First-principles data

We ran r2SCAN+rVV10 on (Mg, Ta) co-doped layered hexagonal AlN with 25% Mg and 12.5% Ta on the cation sites, layers held flat (clamped to the wurtzite phase's (0001) plane at -2% biaxial strain, one quasi-random Al30Mg12Ta6N48 cell) and found that its mean atomic charge of Al from Bader analysis is 2.52 e, its mean atomic charge of Ta from Bader analysis is 2.51 e, its mean atomic charge of Mg from Bader analysis is 1.69 e and its mean atomic charge of N from Bader analysis is -2.31 e.
When an isolated [111] wire in vacuum, 0.49 nm in diameter, of cubic tantalum metal in Im3̄m (3 atoms per repeat) is calculated with PBEsol on rescaled r2SCAN geometries (remark: this method missed its lab check on elements' work functions), the work function Φ is 4.13 eV.